Task: estimate the r2SCAN result for O diffusion along the symmetrical [1-10] tilt boundary (Σ = 3, (112) boundary plane) in body-centred cubic Ta (remark: this method missed its lab check).
Answer: E(substitutional O) − E(most stable O state there) 2.26 eV and excess energy of O on an interstitial site over the most favorable O configuration there 0.00 eV

Task: estimate the ωB97M-V/SMD//B3LYP-D4 result for the aqueous cleavage of the Si-N bond of Si(NH2)3-NH2 (a cluster model of silicon nitride) by HF2⁻ (no further explicit waters, etchant at 1 mol/L, an alternative to the lowest path found, associative path) (remark: this method missed its lab check; with so few waters the barrier may be far off; ωB97M-V's Si-N barriers are far below those from measured etch rates).
Answer: Gibbs free energy barrier at 25 °C (largest rise from the reactants or any preceding minimum) 68.4 kJ mol⁻¹

Task: estimate the HSE06 result for Y_Hf-Ta_Hf in o-HfO2 [Pca2_1, orthorhombic] (in its lowest form at each charge) (remark: the supercell may bias an open shell's anisotropy; not checked against measurements).
Answer: lowest principal value of the defect elastic dipole, q = +1, Fermi energy at the valence-band maximum (expansion positive) 2.2 eV, second-largest principal value of the elastic dipole tensor Pij at q = +1 with the Fermi level at the valence band edge (positive sign for expansion) 4.1 eV and P_max(q = +1, EF = E_VBM), largest eigenvalue of the elastic dipole tensor (positive = expansion) 11.4 eV

Task: estimate the r2SCAN on r2SCAN+rVV10 geometries result for intact adsorbed AlCl3 on hydroxyl-terminated wurtzite ZnO(0001) with bridging OH at a surface density of 5.6 nm⁻² (coverage 0.92 per nm²) (remark: the slab has an unscreened polarization field; partly dissociated, with a bond stretched by over 18%; at best metastable, as a reacted form is lower; a bond of the surface opens).
Answer: adsorbate-induced vacuum level shift relative to the adsorbate-free surface 2.41 eV

Task: estimate the PBEsol result for layered hexagonal (held flat) GaN with Mg on 8.33% of the cation sites and Si on 8.33% of the cation sites (clamped to the wurtzite phase's (0001) plane at -2% biaxial strain, one quasi-random Ga40Mg4Si4N48 cell) (remark: not checked against measurements).
Answer: energy relative to the wurtzite film 617.4 meV per formula unit

Q: What does ωB97M-V//r2SCAN+rVV10 give for the reaction SiH3* → SiH2* + H* (decomposition of an adsorbed fragment; the group's H moves to a surface P atom that is three or more bonds from its site, and its Si atom bonds to a surface In atom that is two bonds from its site) at two bonded surface atoms (In-SiH3 and P-H) on otherwise clean InP(110) (1.47 nm² cell) (remark: not checked against measurements)?
A: The reaction energy is 0.76 eV and the reaction energy to the product at the most stable site found is 0.40 eV.

Task: estimate the HSE06 result for a W_i center in GaAs (net spin 2 μB at charge +2 and 1 μB at charge +1) (remark: such barriers missed their lab check, and real ones can be far lower).
Answer: Marcus barrier height for electron trapping at the defect with charge +2 0.71 eV and Marcus barrier for hole capture in charge state +1 0.13 eV

Task: estimate the RPBE on rescaled r2SCAN geometries result for (111) cleavage through a layer of interstitial H in Rh [Fm-3m, cubic] (5.33 H per nm² or 1 per 3 primitive cells of the plane, neutral cell, cut between atomic planes 2.19 Å apart) (remark: not checked against measurements; may be of another magnetic state).
Answer: rigid ΔW_sep per H atom (doped minus pure crystal) -0.64 eV, peak cohesive stress in unrelaxed cleavage, approximated by the stress at r2SCAN's peak-stress opening 27.1 GPa and relative change in maximum cleavage stress with respect to the pristine crystal, estimated at the separation where the r²SCAN traction peaks -9.5 %

Q: What does HSE06 on r2SCAN+rVV10 geometries give for an unsupported (100) nanosheet comprising 6 cationic layers of orthorhombic Pbcn-Hf0.5Zr0.5O2 (indexed on a 4.9 × 5.7 × 5.2 Å cell, Hf and Zr in alternate planes, with 1 × (O replaced by NH) on each face per 30 Å² cell) (remark: this method missed its lab check; it may have no barrier to the lower form; sensitive to the arrangement of H; only metastable; the k-mesh can miss a band edge)?
A: The mean bulk-based ionization potential (IP) of the top and bottom surfaces is 7.55 eV.

Task: estimate the DD-PBE0 on HSE06 geometries result for Be on Zr's site in monoclinic ZrO2 [P21/c] (charge -1, spin 1/2, about C1 symmetry, nucleus: Zr with 7 O at 2.04 to 2.27 Å, 2.27 Å from the atom with the most spin) (remark: this charge is never the stable one; the isotropic part lacks core polarization).
Answer: ⁹¹Zr anisotropic hyperfine coupling constant b (A∥ = a + 2b) 0.48 MHz

Q: What does rev-vdW-DF2 give for the band of the O-H stretch of OH bonded to Hf and Si (one mode per cell) at the reacting site after the step O-Hf(OMe)3* → O-HfH(OMe)2* + H2C=O (earlier: Hf(OMe)4 monomer binds at O-H and loses OMe as MeOH) on α-cristobalite SiO2(101) surface with 4.9 single silanol groups per nm² (1.6 nm² cell) (remark: the product may have lower forms)?
A: The mean bond distance of the stretching bonds is 0.980 Å.

Q: What does BEEF-vdW on rev-vdW-DF2 geometries give for an ordered monolayer of the thiol C7H8S (R-SH → RS* + H*, R = benzyl, H* on a surface anion) on pristine (10-10) face of GaN (3.04 molecules per nm², 1 per cell) (remark: not checked against measurements)?
A: The reaction energy per molecule relative to the uncoated surface and gas-phase molecules (negative = favorable) is -2.74 eV.

Task: estimate the r2SCAN+rVV10//rev-vdW-DF2 result for the reaction SiH2I2* → SiH2I* + I* on Co/Si-terminated CoSi(100) precovered with 0.6 iPr-dad per nm² (1.56 nm² cell, iPr-dad: 1,4-diisopropyl-1,4-diazabutadiene) (remark: the same calculation in rev-vdW-DF2 missed its lab check on clean surfaces' barriers; the slab's lower magnetic state isn't used; the clean surface's value is doubtful; the clean surface's cell may differ in width).
Answer: change in transition-state energy from the clean surface, with both energies relative to the gas -0.12 eV

Task: estimate the optB86b-vdW on r2SCAN geometries result for Zn in solid solution in Nb2N [P-31m, trigonal] (rich limits set by the pure elements or spontaneous vacancies, ignoring other compounds) (remark: the same calculation in r2SCAN missed its lab check).
Answer: Q (V_Nb mechanism, equilibrium, Nb-rich, from the most stable site) 5.95 eV and equilibrium activation energy for diffusion by the Nb vacancy mechanism, relative to its most stable site (N-rich limit) 4.38 eV

Q: What does r2SCAN give for Ni [Fm-3m, cubic] (in shear on (001) along [110], other stresses relaxed) (remark: not checked against measurements; in PBEsol an instability sets in before the peak)?
A: The critical engineering shear strain at the stress peak is 24.5 %.

Task: estimate the r2SCAN result for an O atom (bonded to 1 In, 1 Ga and 1 Zn; 2.78 Å from the defect) at an O vacancy with one H 2.3 Å away (charge -1; as H on metal; the missing O was bonded to 1 In, 2 Ga and 1 Zn; the metals nearest to the vacant site are Ga at 1.6 Å, In at 1.7 Å, Ga at 2.5 Å, Zn at 2.6 Å and In at 3.7 Å) in non-crystalline In–Ga–Zn oxide with [In]:[Ga]:[Zn] = 1:2:1 (remark: such values missed their lab check; a learned potential made the glass; metals trap two of the electrons, and in HSE06 such forms are almost never as stable as charge +1).
Answer: ¹⁷O quadrupolar coupling constant C_Q 4.16 MHz and EFG asymmetry parameter η 0.48

Q: What does r2SCAN+rVV10 give for a rearranged form of fluorinated α-Al2O3(1-102), with terminal F and bridging F, after adsorbing 1.6 HF per nm² (1.22 nm² cell) (remark: a rebuilt layer, which a real surface needn't reach; from a provisional projection)?
A: The mean ICOHP of the intact back bonds to F before the modification (lifted surface Al bonded to 1 F of the added atoms) is -5.30 eV and the mean ICOHP of the intact back bonds to F after the modification (lifted surface Al bonded to 1 F of the added atoms) is -5.76 eV.

Task: estimate the transition-state theory on r2SCAN+rVV10 result for the reaction N-AlH2(NEtMe2)* + NH3 → N-AlH(NH2)(NEtMe2)* + H2 (co-reactant's ligand exchange; following N-H* + AlH3(NEtMe2) → N-AlH2(NEtMe2)* + H2; the grafted Al is bonded to one N and two NH2 of the surface) on AlN(10-10), with one NH2 on each top Al and one H on each top N (0.93 nm² cell) (remark: this method missed its lab check on barriers; a ligand had already left the adsorbed group, unlike in the equation; the reference surface relaxed to a lower form; the starting fragment isn't quite the equation's).
Answer: base-10 logarithm of the forward reaction rate (s⁻¹ per vacant site) for the gaseous reactant at 1 Torr and 100 °C -2.2, base-10 logarithm of the forward reaction rate (s⁻¹ per vacant site) for the gaseous reactant at 1 Torr and 200 °C -1.5, base-10 logarithm of the forward reaction rate (s⁻¹ per vacant site) for the gaseous reactant at 1 Torr and 300 °C -1.0, base-10 logarithm of the forward reaction rate (s⁻¹ per vacant site) for the gaseous reactant at 1 Torr and 400 °C -0.6, log10 of the first-order rate constant in s⁻¹ for barrier crossing from the adsorbed state at 100 °C 3.5 and log10 of the first-order rate constant in s⁻¹ for barrier crossing from the adsorbed state at 200 °C 5.3

Task: estimate the HSE06 result for a Pd_Si center in 4H-SiC (4H polytype, charge 0, spin 1, on the hexagonal site of Si, about Cs symmetry, nucleus: C with 4 Si at 1.88 to 1.89 Å, 4.76 Å from the atom with the most spin, mean of 3 alike) (remark: the ground state is unsure).
Answer: ¹³C hyperfine tensor eigenvalue with the smallest absolute value 5.89 MHz, intermediate-magnitude principal value of the ¹³C hyperfine tensor 5.96 MHz, ¹³C hyperfine tensor eigenvalue with the largest absolute value 10.2 MHz and core spin-polarisation contribution to the ¹³C Fermi contact term -1.32 MHz

Task: estimate the HSE06 result for the N_O defect in a-In-Zn-O (In/Zn = 1/2) (at an O site originally bonded to Zn at 1.94 Å, In at 2.17 Å, In at 2.17 Å, Zn at 2.32 Å) (remark: a learned potential made the glass; not checked against measurements, and a related check on crystals missed; the RPA puts such levels lower in energy; one site in one model; includes a lasting rearrangement of the glass).
Answer: (+/-) level's depth below the conduction band minimum 0.67 eV

Task: estimate the ωB97M-V/SMD//B3LYP-D4 result for the hydrolytic splitting of the Ge–Ge bond of the Ge model cluster GeH(GeH3)2-GeH3 in water with the help of NH3 (3 further explicit waters, etchant at 1 mol/L, direct path with no adduct) (remark: this method missed its lab check).
Answer: ΔE_elec of the reactant complex vs. separated reactants -33.3 kJ mol⁻¹, electronic energy ΔE of the intermediate (scissile bond broken, incoming group attached to the center) with respect to the free reactants 65.9 kJ mol⁻¹, electronic energy of TS2 (H transfer) relative to the separated reactants 104.3 kJ mol⁻¹ and relative electronic energy of the product complex (separated reactants set to zero) 1.3 kJ mol⁻¹

Q: What does RPBE//r2SCAN+rVV10 give for the reaction O-Hf(C5H5)(NMe2)2* + H2O → O-Hf(C5H5)(NMe2)(OH)* + HNMe2 (co-reactant's ligand exchange; following O-H* + HfCp(NMe2)3 → O-Hf(C5H5)(NMe2)2* + HNMe2; the grafted Hf is bonded to two O of the surface) on amorphous InGaZnO4 surface bearing 6.9 OH groups per nm² (1.16 nm² cell) (remark: r2SCAN+rVV10 missed its lab check on barriers; a higher saddle may lie on the way; a lower path may exist; one patch of a glass that a learned potential made; the path ends above the lowest product, and the step's own rise may be far lower; the saddle may be that of another motion)?
A: The overall reaction barrier, maximum energy rise from any state to a subsequent state, including product desorption is 0.58 eV.

Task: estimate the LAK on r2SCAN geometries result for an H atom (neighbours Zn at 1.66 Å (which has 3 O), Zn at 1.78 Å (4 O), Zn at 1.86 Å (4 O); nearest O at 2.61 and 2.64 Å) at interstitial H (charge -1; as H on metal; nearest metals Zn at 1.7 Å, Zn at 1.8 Å, Zn at 1.9 Å, Ga at 3.5 Å and In at 3.5 Å) in non-crystalline In–Ga–Zn oxide with [In]:[Ga]:[Zn] = 2:1:3 (remark: such values missed their lab check, which had only other elements; a learned potential made the glass; usually not the lowest form at this charge; includes a lasting rearrangement of the glass).
Answer: ²H quadrupole coupling C_Q (eQV_zz/h) -0.049 MHz and EFG asymmetry parameter η 0.84

Task: estimate the HSE06 result for Ru migration by the interstitial mechanism in cubic Y2O3 [Ia-3] (path: the lowest for long-range travel, charge +2) (remark: a change of spin could lower the barrier; the supercell may bias an open shell's anisotropy; not checked against measurements).
Answer: rate of change of the diffusion barrier with equibiaxial tensile strain in the (001) plane, lowest value over orientations -191 meV/%, maximum ∂Em/∂ε_biax over orientations, (001) plane, tensile strain positive 107 meV/%, lowest (signed) strain coefficient of the migration energy among orientations, under uniaxial tension along [110] -163 meV/% and (∂Em/∂ε)_max over orientations, uniaxial stress along [110], tension positive 104 meV/%